Calculated properties

Crystal; Space group; System; Functional; Remark; Result
Si2CN4; Aea2; interstitial Cu; DD-RSH-CAM; "a lower state may be missing; less sure for a partly filled d or f shell; a charge may not be stable; the carriers may be the host's own; this method missed its lab check"; "(1-/2-) charge transition level above the VBM 5.28 eV; (1-/2-) charge transition level below the CBM 2.18 eV"
ZrN; Fm-3m; Sc on Zr's site; r²SCAN; -; "Bader charge on Sc 1.77 e; Sc magnetic moment 0 Bohr magnetons; minimum Sc-N distance 2.27 Å"
splitting of Ru(CO)5* into Ru(CO)4* and CO* on the (0001) face of ruthenium with preadsorbed hydrogen at 7.5 × 10¹⁴ cm⁻²; -; supercell area of 1.59 nm²; RPBE//rev-vdW-DF2; -; "transition-state energy relative to the gas-phase reactant -1.77 eV; TS energy shift, covered minus clean surface, gas-referenced 0.47 eV"
bare InP(110); -; "surface P atom (bonded to 3 In, and to Si of the adsorbate; 0.4 Å below the adsorbate-free surface's top heavy atom) beside reacted SiH2Cl2 (split into ClH2Si (on P) and Cl (on In)), coverage 0.68 per nm²"; r²SCAN on r²SCAN+rVV10 geometries; other products may be lower; "atoms-in-molecules (AIM) charge on P in the ground state -1.21 e; QTAIM charge of P in the presence of the core hole, including the hole's charge -1.13 e"
amorphous In-Zn oxide (In:Zn = 5:1); -; O atom (bonded to 2 In and 2 Zn at 2.01 to 2.27 Å), defect-free, quenched sample 5; r²SCAN; "such values missed their lab check; a learned potential made the glass"; "¹⁷O C_Q 3.68 MHz; EFG tensor asymmetry 0.48"
splitting of an acac ligand from adsorbed Rh(acac)3, giving adsorbed Rh(acac)2 and co-adsorbed acac, on the rhodium (111) surface precovered with 1.3 acac per square nanometre; -; 1.57 nm² cell, acac: acetylacetonate; optB88-vdW//rev-vdW-DF2; "the same calculation in rev-vdW-DF2 missed its lab check on clean surfaces' barriers; DFT didn't follow the whole path; further bonds break past the saddle"; activation energy (Ea) relative to the adsorbed reactant state 1.86 eV
indium monoantimonide; -; Ni interstitial defect (Ni_i); DD-RSH-CAM; "an unsure finite-size correction; a lower state may be missing; spin-orbit coupling matters here, and is left out; less sure for a partly filled d or f shell; a charge may not be stable; this method missed its lab check"; "(2+/1+) charge transition level above the VBM 0.12 eV; (2+/1+) charge transition level below the CBM 0.31 eV"
clean Ge(100)-p(2×2) surface with asymmetric dimers; -; "surface Ge atom (bonded to 3 Ge, and to Zr of the adsorbate; 0.2 Å below the adsorbate-free surface's top heavy atom; one of 2 alike) beside intact adsorbed Zr(NMe2)4, surface coverage 0.78 nm⁻²"; r²SCAN ΔSCF on r²SCAN+rVV10 geometries; "its lab check passed, but had no case like this; a 3p hole stands in for the 3d one"; "EB(Ge 3d5/2) (adsorbate-free surface E_vac = 0, calibrated to one experimental line) 33.28 eV; Ge 3d5/2 core-level shift with respect to the substrate line -0.52 eV; initial-state contribution to the Ge 3d5/2 core-level shift relative to the substrate peak -0.57 eV; relaxation contribution to the Ge 3d5/2 chemical shift with respect to the substrate peak 0.05 eV"
clean (110) facet of RuO2; -; ordered monolayer of the phosphonic acid C18H39O3P (R-PO(OH)2 → RPO3H* + H*, R = octadecyl, H* on a surface anion), molecular coverage 5.1 nm⁻², 2 per periodic cell; rev-vdW-DF2; "this kind of calculation missed its lab check; r2SCAN+rVV10's magnetism here may be an artefact; not every molecule is bonded to the surface; protons moved, so the layer isn't quite the equation's product; without spin, though the layer may be magnetic"; film thickness from the topmost atom of the uncoated substrate to the topmost atom of the monolayer, ignoring hydrogen 24.2 Å
tetragonal (P42/nmc) ZrO2 with Nd on 6.25% of the cation sites and compensating vacancies on 1.56% of the O sites; -; clamped to the polar phase's (001) plane at 0% biaxial strain, in its own lowest orientation, one quasi-random Zr30Nd2O63 cell; r²SCAN+rVV10; not checked against measurements; "minimum pseudocubic lattice parameter 5.083 Å; length of the middle pseudocubic axis 5.116 Å; pseudocubic long-axis length 5.295 Å"
alpha-aluminum(III) oxide; #167; Ag atom occupying an Al lattice site (Ag_Al), net magnetization 1 μB (q = -1), 0 μB (q = -2); r²SCAN; "from an extrapolated curve; such barriers missed their lab check, and real ones can be far lower"; Eb,p (classical, CC diagram, q = -2 before capture) 0.74 eV
In-Zn-O in the amorphous phase (In:Zn at. ratio 1:2); -; O atom (bonded to 1 In and 2 Zn at 1.98 to 2.07 Å), defect-free quenched configuration #4; r²SCAN; "such values missed their lab check; a learned potential made the glass"; "¹⁷O C_Q 3.56 MHz; EFG tensor asymmetry 0.36"